compound	space group	system	expt.	functional	result
Ni3Sb4O6F6	I-43m	-	density 5.501 g/cm³ (cubic, X-ray density)	r2SCAN+U	mass per unit volume 5.45 g/cc; energy above the convex hull of competing phases -22 meV per atom
KMn2FeS4	C2/m	-	-	DFT-r2SCAN	largest site-resolved magnetic moment 3.94 μB; magnetization 0.00 T
SrLaMo2O6	Imm2	-	-	DFT-r2SCAN	largest site-resolved magnetic moment 1.16 μB; magnetization 0.00 T; abs(P(EF)) 0.0 %; min(E_non-FM) − EFM -154 meV per magnetic atom
Ho2CdS4 spinel	-	-	-	r2SCAN+rVV10	average volume per atom 24.7 Å3/atom
K4CdP2	R-3m	-	-	DFT-r2SCAN	mass per unit volume 2.17 g/cc; energy above the convex hull of competing phases -68 meV per atom; cohesive energy (E_coh) 2.08 eV/atom
Eu3HSCl5	Cm	-	-	r2SCAN+rVV10	average volume per atom 25.2 Å3/atom
Sc3CrN4	Pm-3m	-	-	DFT-PBE	largest site-resolved magnetic moment 2.31 μB; magnetization 0.00 T; min(E_non-FM) − EFM -203 meV per magnetic atom
Sr2PdO3	Immm	-	-	DD-r2SCANH with spin-orbit coupling	DD-r2SCANH minimum direct gap minus fundamental gap 0.29 eV
MgNiRhIn	F-43m	-	-	DFT-r2SCAN	G 38 GPa; Young's modulus (Y) 105 GPa
Cd2Mn3Te5	Cm	-	-	r2SCAN+rVV10	largest site-resolved magnetic moment 4.37 μB; magnetization 0.00 T; min(E_non-FM) − EFM -82 meV per magnetic atom
LaCuS2	P2_1/c	(11-1)-oriented surface, against: water	-	DFT-r2SCAN	semilocal ionisation potential IP = E_vac − EV 4.97 eV; χ (semilocal DFT) 3.40 eV
Cr2F5	C2/c	-	-	r2SCAN+U	mass per unit volume 3.70 g/cc; energy above the convex hull of competing phases 10 meV per atom